First-principles data

Task: estimate the PBEsol result for NbU2 (No. 191).
Answer: density of states within about 0.2 eV of the Fermi energy 1.512 states/eV per atom and average vF 2.323 10⁵ m/s

Q: What does LDA give for ordered PbS0.4Se0.2Te0.4 (No. 107)?
A: The theoretical minimum vertical band gap is 0.190 eV.

Task: estimate the r2SCAN result for LaNi2Ge (Cmcm) (-0.8% biaxial strain in the (001) plane).
Answer: lattice parameter along the a axis 4.049 Å, lattice parameter b 17.21 Å, cell parameter along the c axis 4.078 Å, volumetric mass density 7.688 g/cm3, mean nearest-neighbour distance 2.547 Å and distance from germanium to the closest atom in its first coordination shell 2.351 Å

Task: estimate the r²SCAN+D3(BJ) result for SnSSe (No. 46) (remark: doubtful).
Answer: hole effective mass (harmonic mean over directions) 0.746 m0